Computed values

With HSE06 hybrid DFT, we obtain for Fe3CoPtNi7 (Pmmm, orthorhombic) (-1% (001) biaxial strain) a net spin moment of 1.50 μB per atom.